4H-SiC, Ti$_\text{Si}$ center (site 1 of 2), 25% Ti / HSE06 / lattice parameter a 3.134 Å / length of lattice vector c 10.30 Å / average distance from the dopant site to its 4 nearest neighbors 1.990 Å / change in average atomic volume 6.465 %